DFT results

amorphous InGaZnO4 of low density (5.24 g/cm³), Ga atom (neighbours O at 1.80, 1.82 and 1.84 Å; H at 1.70 Å; nearest metal Ga at 3.11 Å; 1.7 Å from the defect) at an O vacancy holding one H (charge +1; as H on metal; the missing O was bonded to 2 Ga and 2 Zn; nearest metals Ga at 1.8 Å, Ga at 1.9 Å, Zn at 2.6 Å, Zn at 3.3 Å and Zn at 3.6 Å) by LAK ΔSCF on r2SCAN geometries (remark: not checked against measurements; a learned potential made the glass; without the cell's charged background, about 0.2 eV higher per unit of positive charge) => core-level Ga 2p binding-energy shift (relative to its element's mean in the defect-free film) 0.30 eV